When the aqueous species Cu(NH₃)₃(H₂O)₂²⁺ (square pyramidal, doublet) is calculated with B3LYP-D4/C-PCM with no outer waters, the shortest bond length from Cu to ammonia is 2.017 Å, the longest bond length from Cu to ammonia is 2.043 Å, the shortest Cu–OH2 bond length is 2.109 Å and the max. copper–water bond length r(Cu–O_w) is 2.301 Å.